Calculated properties

Within transition-state theory on HSE06-D3(BJ)//r2SCAN+rVV10, the reaction OH* + phenol → OPh* + H2O on amorphous SiO2 surface with an OH density of 4.1 nm⁻² (surface cell area 1.45 nm², p = 10 Pa) (remark: r2SCAN+rVV10 missed its lab check on sticking probabilities; one patch of a glass that a learned potential made; the adsorbed and transition states count from slightly different forms of the surface; the slab has a lower form) is found to have a log10 of the net turnover frequency in s⁻¹ at 150 °C, neglecting competing reactions of -4.8, a log10 of the net turnover frequency in s⁻¹ at 250 °C, neglecting competing reactions of -3.8, a log10 of the net turnover frequency in s⁻¹ at 350 °C, neglecting competing reactions of -3.3 and a log10 of the net turnover frequency in s⁻¹ at 450 °C, neglecting competing reactions of -2.9.